Computed values

Calculations on monolayer ZrSe2 on AuAl2(111) with r2SCAN+rVV10 yield a sheet-induced vacuum level shift of 0.704 eV.

With r2SCAN+rVV10, we obtain for 1L-PtSe2 supported on rhenium(0001) a sheet-induced vacuum level shift of -0.151 eV.

With r2SCAN+rVV10, we obtain for 1L-SnS2 supported on cobalt disilicide (111) a sheet-induced vacuum level shift of -0.310 eV.

Calculations on 1L-MoSSe (Se side down) supported on aluminum(110) with r2SCAN+rVV10 yield a sheet-induced vacuum level shift of 0.943 eV.

With r2SCAN+rVV10, we obtain for 1L-WSi2N4 supported on 1T-TaSe2 a sheet-induced vacuum level shift of -0.179 eV.

With r2SCAN+rVV10, we obtain for 1L-MoTe2 supported on molybdenum disilicide (110) a sheet-induced vacuum level shift of -0.055 eV.

Calculations on 1L-HfSe2 supported on tungsten(111) with r2SCAN+rVV10 yield a sheet-induced vacuum level shift of 0.537 eV.

Calculations on monolayer PtTe2 on Ag(100) with r2SCAN+rVV10 yield a sheet-induced vacuum level shift of 0.280 eV.

Calculations on 1L-arsenene supported on aluminum(111) with r2SCAN+rVV10 yield a sheet-induced vacuum level shift of 0.103 eV.

With r2SCAN+rVV10, we obtain for 1L-SnSe2 supported on purple plague (111) (remark: the sheet didn't stay whole) a sheet-induced vacuum level shift of 0.737 eV.

Calculations on 1L-MoSSe (S side down) supported on 1T-TaS2 with r2SCAN+rVV10 yield a sheet-induced vacuum level shift of -0.804 eV.

With r2SCAN+rVV10, we obtain for 1L-WSe2 supported on aluminum(110) a sheet-induced vacuum level shift of 0.103 eV.

Calculations on 1L-WSe2 supported on silver(100) with r2SCAN+rVV10 yield a sheet-induced vacuum level shift of -0.162 eV.

With r2SCAN+rVV10, we obtain for monolayer antimonene on Mg(10-10) (remark: the sheet didn't stay whole) a sheet-induced vacuum level shift of 0.533 eV.

With r2SCAN+rVV10, we obtain for 1L-PtTe2 supported on tungsten disilicide (110) a sheet-induced vacuum level shift of 0.177 eV.

With r2SCAN+rVV10, we obtain for 1L-GaTe supported on silver(111) a sheet-induced vacuum level shift of -0.414 eV.

With r2SCAN+rVV10, we obtain for 1L-arsenene supported on palladium(110) (remark: the sheet didn't stay whole) a sheet-induced vacuum level shift of -0.354 eV.

Calculations on 1L-α-In2Se3 (octahedral indium down) supported on aluminum(111) with r2SCAN+rVV10 yield a sheet-induced vacuum level shift of -0.177 eV.

With r2SCAN+rVV10, we obtain for 1L-h-BN supported on 1T-TaSe2 a sheet-induced vacuum level shift of -0.161 eV.

With r2SCAN+rVV10, we obtain for 1L-GeS supported on purple plague (111) (remark: the sheet didn't stay whole) a sheet-induced vacuum level shift of -0.060 eV.

With r2SCAN+rVV10, we obtain for 1L-MoSSe (S side down) supported on tungsten(111) (remark: the sheet didn't stay whole) a sheet-induced vacuum level shift of 0.007 eV.

Calculations on 1L-antimonene supported on thallium(0001) with r2SCAN+rVV10 yield a sheet-induced vacuum level shift of 0.484 eV.

Calculations on 1L-MoS2 supported on gallium(010) with r2SCAN+rVV10 yield a sheet-induced vacuum level shift of 0.078 eV.

Calculations on 1L-α-In2Se3 (octahedral indium down) supported on thallium(0001) with r2SCAN+rVV10 yield a sheet-induced vacuum level shift of 0.271 eV.

With r2SCAN+rVV10, we obtain for 1L-Bi2Te3 supported on aluminum(110) a sheet-induced vacuum level shift of 0.222 eV.

With r2SCAN+rVV10, we obtain for monolayer MoS2 on Mg(10-10) a sheet-induced vacuum level shift of 0.967 eV.